Computed values

Formula & Symmetry & System & Method & Density of electronic states g(E) within roughly 0.4 eV on either side of the Fermi level [states/eV per atom] \\
\hline
TiTaAl2 & Amm2 & neutral Ta vacancy (site 3 of 3), 24-atom cell & vdW-DF & 0.702 \\